Simulation summary

1. ordered K0.75Rb0.25Cl (Cmmm): SCAN+rVV10 (remark: doubtful: it includes the strain energy of another functional's geometry) formation energy -2.3 eV/atom
2. RbAlTe2 (I4/mcm): GGA-PBEsol calculated smallest direct gap 1.822 eV
3. K2PtSb2 (Cmcm): r²SCAN calculated smallest direct gap 0.580 eV
4. C16 Zr2Ni (I4/mcm): HSE (remark: without LO-TO splitting) highest zone-center phonon frequency 205 cm-1
5. HgSnAs2 (I-42d): GGA-PBEsol shear modulus (Hill average) 23.65 GPa, Young's modulus (Hill average) 62.08 GPa, elastic constant C11 75.19 GPa, elastic constant C12 45.28 GPa, elastic constant C13 45.42 GPa, elastic constant C33 74.23 GPa
6. PdSe2Br6 (P-1), pressure: 1 GPa: r²SCAN+D3(BJ) lowest optical phonon at the zone centre (negative if imaginary) 42.27 cm⁻¹
7. Co5Al4Ge (P4/mmm): DFT-LDA (remark: doubtful: it includes the strain energy of another functional's geometry) formation energy -0.6 eV/atom
8. NaNbO3 (P4mm): vdW-DF-cx calculated band gap 1.5 eV; vs measured: NaNbO3 (Pbcm): band gap = 3.48 eV
9. CaZrN2 (R-3m), pressure: 4 GPa: SevenNet-0 (machine-learned potential) volume 13 Å³/atom
10. SrRhGa3 (I4mm): SevenNet-l3i5 (machine-learned potential) formation energy -0.6 eV/atom
11. La3LuS6 (P3m1): rev-vdW-DF2 calculated band gap 2.0 eV
12. SrNiF6 (R-3), constrained to the CaNiF6 lattice: r²SCAN lowest optical phonon at the zone centre (negative if imaginary) 106.8 cm⁻¹, mean electronic relative permittivity 2.800, long-wavelength refractive index (mean over directions) 1.673